DFT results

According to rev-vdW-DF2, the reaction CH3CH(CH2)NCHCH* → CH3CH(CH)NCHCH* + H* on Ni/Si-terminated NiSi(010) (axes b < a < c) has a C-H distance in the transition state (breaking bond) of 1.65 Å, a magnitude of the transition state's imaginary frequency (rigid slab) of 780 cm-1, a net Bader charge on the adsorbate in the transition state of -2.13 e and a zero-point correction to the forward barrier of -0.16 eV.

According to rev-vdW-DF2, the reaction Co(acac)2* → Co(CH3C(O)CHC(CH2)O)(acac)* + H* on Si-terminated CoSi2(111) precovered with 6.1 Co per nm² (1.49 nm² cell, acac: acetylacetonate) has a C-H distance in the transition state (breaking bond) of 1.50 Å, a magnitude of the transition state's imaginary frequency (rigid slab) of 717 cm-1, a net Bader charge on the adsorbate in the transition state of -0.83 e and a zero-point correction to the forward barrier of -0.14 eV.

According to rev-vdW-DF2, the reaction CH3CH2CH2CH2* → CH3CH2CH2CH* + H* on Sc/Si-terminated ScSi(010) (axes c < a < b) has a C-H distance in the transition state (breaking bond) of 1.88 Å, a magnitude of the transition state's imaginary frequency (rigid slab) of 943 cm-1, a net Bader charge on the adsorbate in the transition state of -1.23 e and a zero-point correction to the forward barrier of -0.23 eV.

According to rev-vdW-DF2, the bond scission of adsorbed CH3CH2I that gives CH2CH2I* and H* on platinum (111) (remark: further bonds break past the saddle) has a C-H distance in the transition state (breaking bond) of 1.23 Å, a magnitude of the transition state's imaginary frequency (rigid slab) of 140 cm-1, a net Bader charge on the adsorbate in the transition state of 0.38 e and a zero-point correction to the forward barrier of -0.13 eV.

At the rev-vdW-DF2 level, the reaction Sc(N(CH3)2)3* → Sc(CH3NCH2)(N(CH3)2)2* + H* on Al/Sc-terminated Al3Sc(111) precovered with 5.4 C2H5 per nm² (in-plane cell area 2.03 nm²) (remark: the barrier may be too high, as the path starts above the reactants' lowest state) shows a C-H distance in the transition state (breaking bond) of 1.77 Å, a magnitude of the transition state's imaginary frequency (rigid slab) of 610 cm-1, a net Bader charge on the adsorbate in the transition state of -0.15 e and a zero-point correction to the forward barrier of -0.16 eV.

According to rev-vdW-DF2, CHC* + O* → C2* + OH* on Ir(100) has a C-H distance in the transition state (breaking bond) of 1.36 Å, a H-O distance in the transition state (forming bond) of 1.29 Å, a magnitude of the transition state's imaginary frequency (rigid slab) of 1507 cm-1, a net Bader charge on the adsorbate in the transition state of -1.14 e and a zero-point correction to the forward barrier of -0.14 eV.

At the rev-vdW-DF2 level, the reaction tmm* → CH2C(CH)CH2* + H* on Al-terminated Ni2Al3(10-11) (tmm: trimethylenemethane) shows a C-H distance in the transition state (breaking bond) of 1.87 Å, a magnitude of the transition state's imaginary frequency (rigid slab) of 983 cm-1, a net Bader charge on the adsorbate in the transition state of -2.24 e and a zero-point correction to the forward barrier of -0.18 eV.

At the rev-vdW-DF2 level, the reaction Rh(MeCp)(chd)* → Rh(cyclo[C(CH2)CHCHCHCH])(chd)* + H* on Rh(211) precovered with 7.9 O per nm² (1.78 nm² cell, chd: 1,3-cyclohexadiene) (remark: the layer rearranges into a higher form than its reference, and a lower one may exist) shows a C-H distance in the transition state (breaking bond) of 1.77 Å, a magnitude of the transition state's imaginary frequency (rigid slab) of 389 cm-1, a net Bader charge on the adsorbate in the transition state of 0.32 e and a zero-point correction to the forward barrier of -0.08 eV.

At the rev-vdW-DF2 level, the reaction HfCpCl3* → Hf(cyclo[CCHCHCHCH])Cl3* + H* on Si-terminated HfSi(210) (axes b < c < a) (remark: the barrier may be too low, as DFT didn't follow the whole path) shows a C-H distance in the transition state (breaking bond) of 1.59 Å, a magnitude of the transition state's imaginary frequency (rigid slab) of 790 cm-1, a net Bader charge on the adsorbate in the transition state of -1.10 e and a zero-point correction to the forward barrier of -0.19 eV.

At the rev-vdW-DF2 level, the formation of CHC* and H* from C2H2* on the Al/Ir-terminated IrAl(110) slab with Al preadsorbed at an areal density of 15.6 nm⁻² (in-plane cell area 1.02 nm²) shows a C-H distance in the transition state (breaking bond) of 1.70 Å, a magnitude of the transition state's imaginary frequency (rigid slab) of 844 cm-1 and a zero-point correction to the forward barrier of -0.17 eV.

At the rev-vdW-DF2 level, Ru(dmpd)2(ads) → Ru(CH3C(CH)CHC(CH2)CH3)(dmpd)(ads) + H(ads) on Ru(10-15) bearing 5.9 NH per square nanometre (1.69 nm² cell, dmpd: 2,4-dimethylpentadienyl) (remark: the layer rearranges into a higher form than its reference, and a lower one may exist; the search may have missed a lower arrangement of the layer) shows a C-H distance in the transition state (breaking bond) of 1.36 Å, a magnitude of the transition state's imaginary frequency (rigid slab) of 153 cm-1, a net Bader charge on the adsorbate in the transition state of -0.91 e and a zero-point correction to the forward barrier of -0.13 eV.

According to rev-vdW-DF2, the reaction Cu(iPr-amd)* → Cu(CH3CH(CH2)NC(CH3)NCH(CH3)CH3)* + H* on Al-terminated θ-CuAl2(001) precovered with 5.5 C2H5 per nm² (1.83 nm² cell, iPr-amd: N,N'-diisopropylacetamidinate) (remark: the surface itself rearranges; the layer rearranges into a higher form than its reference, and a lower one may exist) has a C-H distance in the transition state (breaking bond) of 1.51 Å, a magnitude of the transition state's imaginary frequency (rigid slab) of 1382 cm-1, a net Bader charge on the adsorbate in the transition state of -1.94 e and a zero-point correction to the forward barrier of -0.17 eV.

At the rev-vdW-DF2 level, CH3CH(CH2)NH2_ads → CH2CH(CH2)NH2_ads + H_ads on aluminum-terminated NiAl(100) shows a C-H distance in the transition state (breaking bond) of 1.44 Å, a magnitude of the transition state's imaginary frequency (rigid slab) of 1327 cm-1, a net Bader charge on the adsorbate in the transition state of -1.54 e and a zero-point correction to the forward barrier of -0.20 eV.

At the rev-vdW-DF2 level, CH2CHCHC* → CHCHCHC* + H* on the Mo/Si-terminated (110) surface of tetragonal MoSi2 shows a C-H distance in the transition state (breaking bond) of 1.70 Å, a magnitude of the transition state's imaginary frequency (rigid slab) of 897 cm-1, a net Bader charge on the adsorbate in the transition state of -2.63 e and a zero-point correction to the forward barrier of -0.16 eV.

At the rev-vdW-DF2 level, the elementary step Ru(C2H5)Cl(CO)3* → Ru(C2H4)Cl(CO)3* + H* at the Al/Ru-terminated (110) surface of RuAl shows a C-H distance in the transition state (breaking bond) of 1.66 Å, a magnitude of the transition state's imaginary frequency (rigid slab) of 933 cm-1, a net Bader charge on the adsorbate in the transition state of -2.56 e and a zero-point correction to the forward barrier of -0.16 eV.

At the rev-vdW-DF2 level, the decomposition of surface-bound (CH3)3CNH2 to surface-bound CH3C(CH2)(CH3)NH2 and H on Mo(110) with 3.6 coadsorbed N(CH3)2 per nm² (in-plane cell area 1.12 nm²) (remark: the layer rearranges into a higher form than its reference, and a lower one may exist) shows a C-H distance in the transition state (breaking bond) of 1.53 Å, a magnitude of the transition state's imaginary frequency (rigid slab) of 1148 cm-1, a net Bader charge on the adsorbate in the transition state of -0.40 e and a zero-point correction to the forward barrier of -0.17 eV.

According to rev-vdW-DF2, the reaction Pt(CH3)3(Cp)* → Pt(CH2)(CH3)2(Cp)* + H* on Si-terminated PtSi(011) (axes b < a < c) precovered with 3.8 N(CH3)2 per nm² (in-plane cell area 1.58 nm²) has a C-H distance in the transition state (breaking bond) of 1.95 Å, a magnitude of the transition state's imaginary frequency (rigid slab) of 239 cm-1, a net Bader charge on the adsorbate in the transition state of -0.39 e and a zero-point correction to the forward barrier of -0.18 eV.

At the rev-vdW-DF2 level, the reaction Ni(Cp)* → Ni(cyclo[CCHCHCHCH])* + H* on Si-terminated NiSi2(111) precovered with 15.6 Ni per nm² (in-plane cell area 1.15 nm²) shows a C-H distance in the transition state (breaking bond) of 2.00 Å, a magnitude of the transition state's imaginary frequency (rigid slab) of 373 cm-1, a net Bader charge on the adsorbate in the transition state of -0.45 e and a zero-point correction to the forward barrier of -0.20 eV.

At the rev-vdW-DF2 level, the reaction (Cp)* → cyclo[CCHCHCHCH]* + H* on Si/Ti-terminated C54-TiSi2(131) (axes a < b < c) shows a C-H distance in the transition state (breaking bond) of 1.67 Å, a magnitude of the transition state's imaginary frequency (rigid slab) of 940 cm-1, a net Bader charge on the adsorbate in the transition state of -1.06 e and a zero-point correction to the forward barrier of -0.18 eV.

At the rev-vdW-DF2 level, the cleavage of adsorbed C2H2 to adsorbed CHC plus adsorbed H on Ru/Si-terminated CsCl-type RuSi(110) precovered to 9.3 SiCl per nm² (in-plane cell area 0.97 nm²) (remark: the layer has a lower arrangement that the search missed; the surface itself rearranges; the layer rearranges into a lower form than its reference) shows a C-H distance in the transition state (breaking bond) of 1.44 Å, a magnitude of the transition state's imaginary frequency (rigid slab) of 817 cm-1, a net Bader charge on the adsorbate in the transition state of -1.53 e and a zero-point correction to the forward barrier of -0.16 eV.

At the rev-vdW-DF2 level, CH3NC(CH3)NCH2* + O* → CH3NC(CH3)NCH* + OH* on Cu(111) shows a C-H distance in the transition state (breaking bond) of 1.34 Å, a H-O distance in the transition state (forming bond) of 1.29 Å, a magnitude of the transition state's imaginary frequency (rigid slab) of 1309 cm-1, a net Bader charge on the adsorbate in the transition state of -1.15 e and a zero-point correction to the forward barrier of -0.14 eV.